DFT results

monoclinic La4NiPt3Si4 in C2; MACE-MPA-0 (machine-learned potential); K0: 84 GPa
tetragonal HfTiMoPd in P4mm; PET-OMat-S (machine-learned potential); K0: 153 GPa
tetragonal AgCuCdGeSe4 in I-4; PET-OMAD-S+D3(BJ) (machine-learned potential); K0: 65 GPa
trigonal CdSnSeO6 in P312; LDA+U; K0: 140 GPa
cubic TaRu2Ti in Fm-3m; PET-OMAD-S (machine-learned potential); K0: 231 GPa
rhombohedral CrB3 in R-3m; r2SCAN; K0: 269 GPa
trigonal VNbCSn in P-3m1; PET-MAD-S 1.6 (machine-learned potential); K0: 149 GPa
tetragonal BaYTe2 in P4/mmm; PBEsol; K0: 47 GPa